| formula | symmetry | case | functional | remark | computed energy band gap [eV] |
|---|---|---|---|---|---|
| monoclinic Ni<sub>4</sub>PtCo | P2/m, No. 10 | - | HSE | doubtful: it relaxed to a cell whose proportions differ from the given one's by over 8% | 0.00 |
| orthorhombic Ga<sub>3</sub>InNP<sub>2</sub>As | Pmm2, No. 25 | +3% biaxial strain in the (001) plane, other dimensions held | evGW0@r2SCAN | - | 0.53 |